First-principles data

Formula	Space group	System	Functional	Volume [A^3/atom]
ordered BaTeSe1.5S0.5	Fmm2	-	PET-OMAD-S (machine-learned potential)	29.5
PtAu	R-3m	-	PBEsol	15.9
ordered In0.25Al0.75N	P3m1	at 8 GPa	r2SCAN	11.2
LiLa2AuO2Se2	P-4m2	+0.8% biaxial strain in the (001) plane	r2SCAN+D3(BJ)-ATM	19.2